DFT results

According to r²SCAN, cleavage on the (0001) plane of AlN (P63mc) (wurtzite structure, cut between atomic planes 1.90 Å apart, with Al outermost on one side and N on the other) has an areal density of broken bonds of 12.0 per nm² and a longitudinal modulus along the plane normal of 386 GPa.
According to r²SCAN, cleavage fracture on (110) planes in Si$_2$N$_2$O (Cmc2$_1$, no. 36) (sinoite structure, axes c < b < a, cut between atomic planes 1.47 Å apart, with N outermost on both sides) has an areal density of broken bonds of 7.9 per nm² and a longitudinal modulus along the plane normal of 250 GPa.
According to r²SCAN, cleavage fracture on (100) planes in PtSi (Pnma, no. 62) (MnP-type structure, axes b < a < c, cut between atomic planes 0.81 Å apart, with Si outermost on both sides) (remark: in r2SCAN the structure is unstable, or nearly so, even before it's strained) has an areal density of broken bonds of 37.2 per nm².
According to r²SCAN, cleavage on the (100) plane of SiC (F-43m) (cut between atomic planes 1.09 Å apart, with Si outermost on one side and C on the other) has an areal density of broken bonds of 21.1 per nm² and a longitudinal modulus along the plane normal of 415 GPa.